{"compound": "CF2 adsorbate on Cl-modified α-cristobalite SiO2(101) (Cl: 4.9 nm⁻²)", "system": "molecularly adsorbed at 0.61 per nm²", "method": "r2SCAN+rVV10", "remark": "at best metastable, as a reacted form is lower in r2SCAN+rVV10", "d_min(C_ads···Cl_surf), nonbonded [angstrom]": 3.14, "largest change in C-F bond length on adsorption [angstrom]": -0.002}